Computed values

[r2SCAN] NbP [I41md], -0.8% uniaxial strain along [110]: energy relative to the unstrained cell = 1.294 meV/atom, uniaxial stress, positive in tension = -3.103 GPa
[PBE+D4] AlIn2AsSb2 [Imm2], ε_biax = +3.6% in the (100) plane, all other strains zero: energy relative to the unstrained cell = 26.69 meV/atom, mean in-plane stress, positive in tension = 3.588 GPa
[SevenNet-0 (machine-learned potential)] MnFeNi [Cm], -0.75% uniaxial strain along [010]: energy relative to the unstrained cell = 0.600 meV/atom, uniaxial stress, positive in tension = -2.501 GPa
[PBEsol] Cu4OS [P-43m], -1% uniaxial strain parallel to [111]: energy relative to the unstrained cell = 0.002 meV/atom, uniaxial stress, positive in tension = 0.012 GPa
[PBE] orthorhombic perovskite TiBaO3, under biaxial strain of +1.2% in the (001) plane: energy relative to the unstrained cell = 3.250 meV/atom, mean in-plane stress, positive in tension = 3.459 GPa
[PET-MAD-S 1.6 (machine-learned potential)] PtPd3Ge2Si2 [Pm], +2.25% shear strain between [100] and [010]: energy relative to the unstrained cell = 1.732 meV/atom, shear stress = 1.595 GPa
[PET-OMat-S (machine-learned potential)] ordered Ge2.5Si0.5N4 [I-4], under biaxial strain of -0.5% in the (001) plane: energy relative to the unstrained cell = 0.482 meV/atom, mean in-plane stress, positive in tension = -1.353 GPa
[PET-OMAD-S (machine-learned potential)] CdAg2 [I4/mmm], under biaxial strain of +0.75% in the (001) plane: energy relative to the unstrained cell = 0.219 meV/atom, mean in-plane stress, positive in tension = 0.280 GPa
[PBEsol] rock salt LiH, under biaxial strain of -1.2% in the (111) plane: energy relative to the unstrained cell = 0.758 meV/atom, mean in-plane stress, positive in tension = -1.324 GPa
[PBE] GaAl5As6 [Cm], +1% uniaxial strain along [100]: energy relative to the unstrained cell = 0.709 meV/atom, uniaxial stress, positive in tension = 0.983 GPa
[PET-MAD-S 1.6 (machine-learned potential)] Al4Ag [P-6m2], ε_biax = +2% in the (11-20) plane, all other strains zero: energy relative to the unstrained cell = 7.735 meV/atom, mean in-plane stress, positive in tension = 3.648 GPa
[PET-OMat-S (machine-learned potential)] IrCo2 [Immm], +3% biaxial strain in the (010) plane: energy relative to the unstrained cell = 16.01 meV/atom, mean in-plane stress, positive in tension = 6.850 GPa
[PBE] ordered In0.75Al0.25P [Cm], -2.4% [001] uniaxial strain, lateral dimensions fixed: energy relative to the unstrained cell = 5.877 meV/atom, uniaxial stress, positive in tension = -2.963 GPa
[MACE-MPA-0 (machine-learned potential)] BiCuOTe [P4/nmm], under biaxial strain of -1% in the (001) plane: energy relative to the unstrained cell = 1.477 meV/atom, mean in-plane stress, positive in tension = -1.205 GPa
[PET-OMat-S (machine-learned potential)] LiZrNbAg [Pmm2], +2% biaxial strain in the (100) plane, other dimensions held: energy relative to the unstrained cell = 8.008 meV/atom, mean in-plane stress, positive in tension = 3.323 GPa
[PET-OMAD-S (machine-learned potential)] Ti2SrBaO6 [Pm], +3% uniaxial strain parallel to [100]: energy relative to the unstrained cell = 2.429 meV/atom, uniaxial stress, positive in tension = 2.062 GPa
[SevenNet-l3i5 (machine-learned potential)] BiZnCu6 [Pmm2], under biaxial strain of +1% in the (010) plane: energy relative to the unstrained cell = 0.921 meV/atom, mean in-plane stress, positive in tension = 1.011 GPa
[SevenNet-0 (machine-learned potential)] Zn2CdMg3O6 [Cm], under biaxial strain of +2% in the (001) plane: energy relative to the unstrained cell = 4.663 meV/atom, mean in-plane stress, positive in tension = 2.853 GPa
[LDA] GeSi11 [Pmm2], +3% uniaxial strain parallel to [010]: energy relative to the unstrained cell = 8.510 meV/atom, uniaxial stress, positive in tension = 4.487 GPa
[PBE+D3(BJ)] HfSSe [R3m], +1.2% uniaxial strain parallel to [1-100]: energy relative to the unstrained cell = 1.184 meV/atom, uniaxial stress, positive in tension = 1.446 GPa
[PET-MAD-S 1.6 (machine-learned potential)] HfGeSi4N8 [I-4], -1.5% biaxial strain in the (001) plane: energy relative to the unstrained cell = 4.108 meV/atom, mean in-plane stress, positive in tension = -4.060 GPa
[PET-OMAD-S (machine-learned potential)] 8H-SiC, ε_biax = +1.6% in the (10-10) plane, all other strains zero: energy relative to the unstrained cell = 8.737 meV/atom, mean in-plane stress, positive in tension = 8.227 GPa
[PBE+D3(BJ)] ReNb3S4Se4 [P3m1], under biaxial strain of +2% in the (0001) plane: energy relative to the unstrained cell = 9.351 meV/atom, mean in-plane stress, positive in tension = 4.017 GPa
[PBEsol] Ni3La [R-3m], under biaxial strain of +0.5% in the (0001) plane: energy relative to the unstrained cell = 0.518 meV/atom, mean in-plane stress, positive in tension = 1.124 GPa